{"compound": "Y3Pd2Si4", "space_group": "C2/m", "method": "r²SCAN", "permittivity at 633 nm (ε1)": -2.3, "permittivity at 633 nm (ε2)": 13}
{"compound": "tetragonal Pd2LaSb2", "space_group": "P4/nmm, no. 129", "method": "r²SCAN", "permittivity at 633 nm (ε1)": 1.6, "permittivity at 633 nm (ε2)": 16}
{"compound": "orthorhombic WVNb", "space_group": "Imma, no. 74", "method": "r²SCAN", "permittivity at 633 nm (ε1)": 9.4, "permittivity at 633 nm (ε2)": 39}
{"compound": "tetragonal AlHf2Ge4", "space_group": "P-4m2, no. 115", "method": "r²SCAN", "permittivity at 633 nm (ε1)": 4.0, "permittivity at 633 nm (ε2)": 26}